HS-Si-Si(NH)-OCH3 dimer configuration at ε = −0.5% / VASP (PBE, half hole) / O 1s shift -0.16 eV / Si 2p shift of the left atom 0.49 eV
NH-bridged silicon dimer terminated by H2N (left) and OCH3 (right) at a strain of −1% / VASP (PBE, half hole) / O 1s shift 0.44 eV / Si 2p shift of the left atom 1.01 eV
F-Si(O)(O)-O-Si(O)-CH3 surface dimer strained by +1% / r2SCAN ΔSCF with a full core hole / O 1s shift 0.03 eV / Si 2p shift of the right atom 1.75 eV
H–Si(μ-S)Si–OCH3 surface dimer (strain ε = +2%) / VASP (PBE, half hole) / O 1s shift -0.38 eV / Si 2p shift of the left atom 0.52 eV
HO-Si(NH)(O)-CH2-Si-H dimer structure (ε = −1%) / Quantum ESPRESSO (PBE, equivalent core) / O 1s shift 0.75 eV / Si 2p shift of the left atom 2.97 eV